{"compound": "trigonal Co2Pt", "space_group": "P-3m1, No. 164", "system": "+2% biaxial strain in the (0001) plane", "method": "DFT-PBEsol", "remark": "doubtful", "MAE per atom (> 0 for easy axis) [meV per atom]": 0.024, "magneto-crystalline anisotropy energy (MAE) per volume (positive values favour an easy axis) [MJ/m³]": 0.300}
{"compound": "tetragonal FePt2Zn", "space_group": "P4/mmm, No. 123", "system": "+2.4% biaxial strain in the (001) plane, other dimensions held", "method": "DFT-PBEsol", "remark": "doubtful", "MAE per atom (> 0 for easy axis) [meV per atom]": -0.091, "magneto-crystalline anisotropy energy (MAE) per volume (positive values favour an easy axis) [MJ/m³]": -1.008}
{"compound": "orthorhombic NbFeIrNi", "space_group": "Pmmm, No. 47", "system": "-3% biaxial strain in the (001) plane", "method": "DFT-PBEsol", "remark": "doubtful", "MAE per atom (> 0 for easy axis) [meV per atom]": 0.075, "magneto-crystalline anisotropy energy (MAE) per volume (positive values favour an easy axis) [MJ/m³]": 0.957}
{"compound": "tetragonal ordered MnAl0.5In0.5", "space_group": "P4/mmm, No. 123", "method": "DFT-PBEsol", "remark": "doubtful", "MAE per atom (> 0 for easy axis) [meV per atom]": -0.006, "magneto-crystalline anisotropy energy (MAE) per volume (positive values favour an easy axis) [MJ/m³]": -0.067}
{"compound": "tetragonal MnFe5Al4", "space_group": "P4/mmm, No. 123", "method": "DFT (LDA)", "remark": "doubtful", "MAE per atom (> 0 for easy axis) [meV per atom]": 0.004, "magneto-crystalline anisotropy energy (MAE) per volume (positive values favour an easy axis) [MJ/m³]": 0.059, "orbital magnetic moment of the most magnetic element [μ_B]": 0.016}
{"compound": "tetragonal Co3Cu5", "space_group": "P4/mmm, No. 123", "method": "DFT-PBEsol", "remark": "doubtful", "MAE per atom (> 0 for easy axis) [meV per atom]": 0.093, "magneto-crystalline anisotropy energy (MAE) per volume (positive values favour an easy axis) [MJ/m³]": 1.355}
{"compound": "TaMnCu6", "space_group": "P4/mmm", "system": "on the lattice of TaMnNi6", "method": "rVV10", "remark": "doubtful", "MAE per atom (> 0 for easy axis) [meV per atom]": -0.504, "magneto-crystalline anisotropy energy (MAE) per volume (positive values favour an easy axis) [MJ/m³]": -6.693}
{"compound": "tetragonal Co2PtPd", "space_group": "P4/mmm, No. 123", "system": "+1% uniaxial strain along [001]", "method": "DFT-PBEsol", "remark": "doubtful", "MAE per atom (> 0 for easy axis) [meV per atom]": 0.372, "magneto-crystalline anisotropy energy (MAE) per volume (positive values favour an easy axis) [MJ/m³]": 4.643}
{"compound": "tetragonal MnPb2", "space_group": "I4/mcm, No. 140", "method": "DFT (LDA)", "remark": "not the ground state; doubtful: the result may have an error that comes from the set-up or the analysis", "MAE per atom (> 0 for easy axis) [meV per atom]": 0.328, "magneto-crystalline anisotropy energy (MAE) per volume (positive values favour an easy axis) [MJ/m³]": 2.509}
{"compound": "tetragonal LaMnNP", "space_group": "P4/nmm, No. 129", "system": "+3% biaxial strain in the (001) plane, other dimensions held", "method": "DFT (LDA)", "remark": "doubtful", "MAE per atom (> 0 for easy axis) [meV per atom]": -0.001, "magneto-crystalline anisotropy energy (MAE) per volume (positive values favour an easy axis) [MJ/m³]": -0.009, "orbital magnetic moment of the most magnetic element [μ_B]": -0.002, "strain energy [meV per atom]": 31.00, "average in-plane stress (tensile positive) [GPa]": 10.86}
{"compound": "tetragonal Mn2Ir4InAl", "space_group": "P4/mmm, No. 123", "method": "DFT-PBEsol", "remark": "doubtful", "MAE per atom (> 0 for easy axis) [meV per atom]": 1.195, "magneto-crystalline anisotropy energy (MAE) per volume (positive values favour an easy axis) [MJ/m³]": 13.43}
{"compound": "Fe2Pt7", "space_group": "P-31m", "system": "+1.5% uniaxial strain along [0001]", "method": "DFT-PBEsol", "remark": "doubtful", "MAE per atom (> 0 for easy axis) [meV per atom]": -0.479, "magneto-crystalline anisotropy energy (MAE) per volume (positive values favour an easy axis) [MJ/m³]": -5.290}